[DFT-PBEsol] wurtzite Al0.67Sc0.33N with 16.7% Y on the cation sublattice, (0001) film biaxially strained by -3%, one Al24Sc16Y8N48 SQS, P reversal in 48 f.u., lowest path found, path unconstrained (remark: not checked against measurements): polarization switching barrier = 54.8 meV per formula unit
[r2SCAN+rVV10] polar orthorhombic Hf0.5Zr0.5O2 (space group Pca2_1) with 12.5% of the cations replaced by La and 6.25% by W, stress-free, Hf13Zr13La4W2O64 SQS supercell, one configuration: mean bond length of hafnium atoms = 2.132 Å
[transition-state theory on rev-vdW-DF2//r2SCAN+rVV10] otherwise clean GaAs(110), strained by −1.5% in its plane, reaction CH3* + H* → CH4(g) (recombinative desorption) at two bonded surface atoms (Ga-CH3 and As-H), 1.31 nm² cell (remark: r2SCAN+rVV10 missed its lab check on barriers; a higher saddle may lie on the way): base-10 logarithm of the barrier-crossing rate constant in s⁻¹ at 400 °C = 2.7, base-10 logarithm of the barrier-crossing rate constant in s⁻¹ at 550 °C = 4.6, base-10 logarithm of the barrier-crossing rate constant in s⁻¹ at 700 °C = 5.9
[DFT-r2SCAN] Ge (Fd-3m, No. 227), Se substituting for Ge at an undissociated screw dislocation, Burgers vector 1/2⟨110⟩, line along ⟨110⟩, core structure: glide set, reconstructed with a double period, one defect per 16.1 Å of line (remark: this method missed its lab check in Si; the clean core has a lower form, which was corrected for): segregation energy to the dislocation for charge state 0, sign chosen so that positive means attraction = 1.52 eV
[LAK on r2SCAN geometries] amorphous indium gallium oxide with an atomic In:Ga ratio of 2:1, O atom (bonded to 3 In and 1 Ga; 3.24 Å from the defect) at an O vacancy holding one H (charge +1; as H on metal; the missing O was bonded to 2 In and 2 Ga; nearest metals Ga at 1.8 Å, In at 2.2 Å, Ga at 2.3 Å, In at 2.4 Å and Ga at 3.4 Å) (remark: such values missed their lab check; a learned potential made the glass; the structure isn't a minimum in HSE06): NQCC C_Q for ¹⁷O = 3.00 MHz
[r2SCAN+rVV10] Cr/Pt(100) (single adatom) (remark: this method missed its lab check on barriers): E_a for hopping along the fast-diffusion direction = 0.877 eV, energy barrier for the exchange mechanism with a surface atom = 0.610 eV
[r2SCAN+rVV10 on rev-vdW-DF2 geometries] bare Rh(111), ordered monolayer of the carboxylic acid C13H23F3O2 (R-COOH → RCOO* + ½ H2, R = 12,12,12-trifluorododecyl), 4.6 molecules per nm², 2 per cell (remark: this kind of calculation missed its lab check; such changes were mostly too negative): work function difference (coated minus uncoated) = 0.13 eV
[rev-vdW-DF2] bare monoclinic ZrO2(001), ordered monolayer of the thiol C10H5F17S (R-SH → RS* + H*, R = 1H,1H,2H,2H-perfluorodecyl, H* on a surface anion), 2.48 molecules per nm², 2 per cell (remark: includes a rearrangement of the surface): count of tail torsion angles in the gauche state = 0 per cell, mean molecule–substrate bond count = 1.5 per molecule, average adsorbate–substrate bond length d(S–Zr) = 2.66 Å
[r2SCAN on r2SCAN+rVV10 geometries] Si40C44H60 model of a-SiC:H at 42 at% H, reaction Si-Si + HBr → Si-Br + H-Si of one molecule with one Si-Si bond, single representative site, bond length 2.31 Å, nearest neighbors 1 H, 2 C and 1 Si for the attacked Si and 2 C and 2 Si for the leaving Si, whose other bonds lie at 103°, 113° and 114° to the breaking bond (remark: the same calculation in r2SCAN+rVV10 missed its lab check on reaction energies; the glass is a bond-switching model): reaction energy ΔE referenced to the isolated molecule and the bare glass, negative if favorable = 1.14 eV
[PW6B95-D3(BJ)//ωB97X-D3(BJ)] the reactant complex of the gas-phase protolysis PtCl2(CO)2 + CH3CH2OH → Pt(CH3CH2O)Cl(CO)2 + HCl, singlet (remark: not checked against measurements): enthalpy relative to the separated reactants at 298 K = -25.0 kJ mol⁻¹
[ωB97M-V//ωB97X-D3(BJ)] post-reaction complex of the ligand exchange HfH3(CH3O) + SiH4 → HfH4 + SiH3OCH3 in the gas phase, multiplicity: singlet (remark: not checked against measurements): enthalpy relative to the separated reactants at 298 K = 59.5 kJ mol⁻¹
[HSE06 on r2SCAN geometries] amorphous In-Ga-Zn-O (In:Ga:Zn = 1:1:2), O atom (bonded to 2 In and 1 Ga; 2.75 Å from the defect) at an O vacancy holding two H (charge 0; as two H on metals; the missing O was bonded to 2 In and 2 Zn; nearest metals Zn at 1.8 Å, In at 2.2 Å, In at 2.4 Å, Zn at 2.6 Å and Ga at 3.3 Å) (remark: such values missed their lab check; a learned potential made the glass): NQCC C_Q for ¹⁷O = 4.51 MHz